First-principles data

* Cl6 Cr1 Cs1 Tl2 [P21/c]: r2SCAN+U+rVV10 net moment 0.30 μB per atom
* Pd2 Sc1 Y3 [Immm]: DFT (r2SCAN) net moment 0.00 μB per atom
* La7 Mn8 O24 Sr1 [Pm-3m]: r2SCAN+U net moment 0.78 μB per atom
* Lu1 O4 Pu2 [Fd-3m]: r2SCAN+U net moment 1.57 μB per atom
* Ag2 Ni1 O2 Se2 Sr2 [I4/mmm]: DFT (r2SCAN) net moment 0.00 μB per atom
* Al1 Fe1 Ni2 [I4/mmm]: DFT (r2SCAN) net moment 0.99 μB per atom
* Ag1 Be2 Cl6 [C2/c]: DFT (r2SCAN) net moment 0.11 μB per atom
* Co3 Ta1 Zn2 [Cmmm]: DFT (r2SCAN) net moment 0.00 μB per atom
* La2AcPuO8 [P2/m]: DFT (r2SCAN) net moment 0.08 μB per atom
* Np1 O8 P2 Rb3 [P-3m1]: r2SCAN+U net moment 0.00 μB per atom
* Ac1 Fe1 O3 [Pm-3m]: r2SCAN+U net moment 0.00 μB per atom
* Ni1 Y2 [C2/m]: DFT (r2SCAN) net moment 0.18 μB per atom
* Cu1 Li1 O4 Sn1 [C2/m]: DFT (r2SCAN) net moment 0.00 μB per atom
* CsCeS2 [R-3m]: r2SCAN+rVV10 net moment 0.25 μB per atom
* La2Ni3 [Cmcm]: DFT (r2SCAN) net moment 0.00 μB per atom
* SrIrF6·2H2O [P21/c]: DFT (r2SCAN) net moment 0.07 μB per atom
* Ce2 La1 S6 Y3 [C2/m]: DFT (r2SCAN) net moment 0.00 μB per atom
* Mn2AlCr3Se8 [R-3m]: DFT (r2SCAN) net moment 1.36 μB per atom
* Br12 Cu1 Ni5 [C2/m]: r2SCAN+U+rVV10 net moment 0.06 μB per atom
* Cl8 Fe2 K1 Pb1 [P1]: r2SCAN+U+rVV10 net moment 0.00 μB per atom
* Ni(SO4)2 [C2/m]: r2SCAN+U+rVV10 net moment 0.00 μB per atom
* Co1 Ga3 Mg2 [Cmcm]: DFT (r2SCAN) net moment 0.00 μB per atom
* B2 Ca1 Mo1 O6 [C2/c]: r2SCAN+U net moment 0.00 μB per atom
* Ta2Fe [I4/mmm]: DFT (r2SCAN) net moment 0.28 μB per atom